First-principles data

Compound	Symmetry	System	Method	Remark	Result
diamond cubic silicon	-	Ge interstitial (Ge(i)), charge 0	r²SCAN	such values missed their lab check; one k-point can split like atoms by about 0.3 eV; the frozen core may make Si's shifts 10 to 20% too large	initial-state Si 2p core-level binding energy shift relative to the pristine crystal for an atom 3.6 Å from the defect center (higher value of 2 inequivalent site types at that distance) 0.24 eV; mean initial-state Si 2p binding energy shift of 2 atoms at 4.0 Å from the defect centre, relative to the pristine crystal -0.02 eV; mean initial-state Si 2p binding energy shift of 4 atoms at 4.4 Å from the defect centre, relative to the pristine crystal 0.06 eV; initial-state Si 2p BE shift vs. pristine bulk (one atom, 6.2 Å from defect center) -0.15 eV
α-quartz silica	-	H–S complex (H(i)–S(O)), charge -1	r²SCAN	such values missed their lab check; the frozen core may make Si's shifts 10 to 20% too large	initial-state Si 2p BE shift vs. pristine bulk (one atom, 0.5 Å from defect center) -1.80 eV; initial-state Si 2p BE shift vs. pristine bulk (one atom, 3.0 Å from defect center) -1.05 eV; mean initial-state Si 2p binding energy shift of 2 atoms at 3.1 Å from the defect centre, relative to the pristine crystal -1.02 eV; initial-state Si 2p BE shift vs. pristine bulk (one atom, 3.5 Å from defect center) -1.38 eV; initial-state Si 2p BE shift vs. pristine bulk (one atom, 4.1 Å from defect center) -0.68 eV; initial-state Si 2p BE shift vs. pristine bulk (one atom, 4.5 Å from defect center) -0.60 eV
4H-silicon carbide	No. 186	H–vacancy complex (H(i)–V(Si)), 4H polytype, charge -3, on the Si site with 4 C at 1.88 to 1.89 Å	r²SCAN	such values missed their lab check; the frozen core may make Si's shifts 10 to 20% too large	mean initial-state Si 2p binding energy shift of 3 atoms at 2.7 Å from the defect centre, relative to the pristine crystal -1.11 eV; average initial-state Si 2p core-level shift (CLS, binding-energy scale) from pristine bulk for 3 atoms in the shell 3.1 Å from the defect center, lower in value of the shell's 2 environments -1.55 eV; silicon 2p initial-state chemical shift in binding energy, referenced to the perfect lattice and averaged over the 2 atoms in the higher-valued of 2 distinct sets lying 3.1 Å from the centre of the defect -1.48 eV; mean initial-state Si 2p binding energy shift of 3 atoms at 3.4 Å from the defect centre, relative to the pristine crystal -1.51 eV
sinoite (disilicon dinitride oxide)	-	P incorporated on the Si sublattice (PSi), charge +1	r²SCAN	such values missed their lab check; the frozen core may make Si's shifts 10 to 20% too large	mean initial-state Si 2p binding energy shift of 2 atoms at 2.9 Å from the defect centre, relative to the pristine crystal 0.89 eV; mean initial-state Si 2p binding energy shift of 4 atoms at 3.0 Å from the defect centre, relative to the pristine crystal 0.89 eV; initial-state Si 2p BE shift vs. pristine bulk (one atom, 3.2 Å from defect center) 0.98 eV